monoclinic HfO2(-111) with a hydroxylated surface of 2.3 μ1-OH and 2.3 bridging OH per nm², onto which 0.8 HCl per nm² were added, recoil ejection of Cl from the surface, Cl knocked outward at 0° to the surface normal, no atom higher, 1 Cl-Hf bond to the substrate, 1.31 nm² supercell at 0 K / HSE06 on r2SCAN geometries (remark: not checked against measurements) / single-point removal energy of neutral Cl with no geometry optimization 5.42 eV